Relaxed structures from a DFT study of the aqueous cleavage of the Si-Ge bond of SiH2(OH)-GeH3 (a cluster model of SiGe) by water (helped by H3PO4); 3 further explicit waters

They can include metastable forms and fragments. Learned potentials proposed many of the starting structures.

The reactants' complex (1 Ge, 17 H, 9 O, 1 P and 1 Si atoms, singlet), relaxed in B3LYP-D4 in a continuum of water:
29
pbc="F F F"
O 1.477 -1.192 -1.799
Si 1.828 -2.789 -1.457
Ge 1.642 -3.266 0.882
O -0.869 3.861 2.393
O -0.15 0.161 1.389
P 0.519 1.268 0.497
O 1.885 0.719 -0.05
O 1.002 2.372 1.484
O -0.401 1.738 -0.588
O -1.76 -1.45 0.157
O -2.468 3.334 0.266
O -1.001 -0.338 -2.236
H 0.544 -0.95 -2.066
H 3.228 -3.014 -1.894
H 0.923 -3.664 -2.246
H 0.174 -3.39 1.337
H 2.341 -4.608 1.19
H 2.318 -2.168 1.726
H -1.552 3.747 1.679
H -1.272 3.503 3.2
H -0.783 -0.481 0.909
H 1.786 -0.014 -0.738
H 0.26 2.963 1.889
H -1.415 -2.354 0.242
H -1.625 -1.207 -0.789
H -2.581 4.082 -0.34
H -1.772 2.767 -0.145
H -1.397 -0.166 -3.103
H -0.88 0.536 -1.788

The products' complex (1 Ge, 17 H, 9 O, 1 P and 1 Si atoms, singlet), relaxed in B3LYP-D4 in a continuum of water:
29
pbc="F F F"
O -1.753 1.237 -1.624
Si -1.869 -0.246 -2.324
Ge 2.125 1.545 -1.92
O 3.924 0.733 1.566
O 0.236 0.547 1.759
P 0.727 -0.942 1.594
O 2.13 -0.979 2.267
O 1.013 -1.185 0.061
O -0.202 -1.942 2.186
O -2.591 -1.813 0.923
O -2.276 0.901 1.057
O -1.228 -1.427 -1.349
H -2.004 1.284 -0.671
H -1.08 -0.207 -3.567
H -3.288 -0.595 -2.578
H 2.393 2.708 -2.893
H 1.382 0.421 -2.656
H 3.476 1.006 -1.41
H 3.885 0.887 0.607
H 3.759 1.603 1.964
H -0.729 0.72 1.517
H 2.821 -0.287 1.973
H 1.291 2.047 -0.733
H -1.802 -2.004 1.491
H -3.263 -2.479 1.129
H -2.843 1.449 1.622
H -2.63 -0.02 1.109
H 0.197 -1.261 -0.521
H -1.802 -1.703 -0.582

An intermediate (1 Ge, 17 H, 9 O, 1 P and 1 Si atoms, singlet), relaxed in B3LYP-D4 in a continuum of water:
29
pbc="F F F"
O -0.847 1.8 1.347
Si 0.336 2.81 0.797
Ge 2.724 -1.091 0.584
O 0.156 -2.724 -0.66
O -1.926 0.259 -0.637
P -1.474 0.156 -2.061
O -2.614 0.371 -3.129
O -0.98 -1.26 -2.472
O -0.395 1.23 -2.426
O -1.57 -1.723 1.01
O 1.135 2.106 -0.481
O -0.248 -0.484 2.771
H -1.35 1.304 0.652
H -0.241 4.049 0.239
H 1.248 3.051 1.93
H 2.979 0.403 0.037
H 2.4 -0.59 2.077
H 4.271 -1.344 0.882
H 0.316 -3.661 -0.862
H 1.036 -2.333 -0.348
H -1.821 -0.962 0.39
H -3.023 1.255 -3.129
H -0.506 -1.832 -1.776
H -1.013 -1.275 1.776
H -0.921 -2.267 0.457
H 0.227 1.537 -1.692
H 1.823 1.423 -0.283
H -0.425 0.421 2.416
H 0.703 -0.627 2.589

An intermediate (1 Ge, 17 H, 9 O, 1 P and 1 Si atoms, singlet), relaxed in B3LYP-D4 in a continuum of water:
29
pbc="F F F"
O 1.109 0.64 -1.267
Si 0.872 -1.212 -1.457
Ge 0.524 -3.706 -1.649
O 0.32 -1.153 0.178
O 0.165 2.762 1.588
P -1.021 2.093 0.973
O -0.956 2.05 -0.598
O -1.205 0.601 1.452
O -2.334 2.832 1.352
O -4.573 1.868 0.533
O 2.315 -0.563 2.077
O 2.34 1.619 0.725
H -0.159 1.506 -0.947
H 2.32 -1.369 -1.767
H -0.048 -0.97 -2.604
H 1.387 -4.663 -0.758
H 0.903 -4.162 -3.099
H -0.916 -4.298 -1.475
H -3.212 2.427 1.018
H -0.028 -2.004 0.485
H 1.568 2.146 1.129
H -4.532 1.625 -0.406
H -0.617 -0.062 0.972
H -4.795 1.042 0.994
H 1.472 1.007 -2.089
H 3.087 -1.141 1.977
H 1.629 -0.933 1.477
H 1.925 1.217 -0.147
H 2.459 0.802 1.331
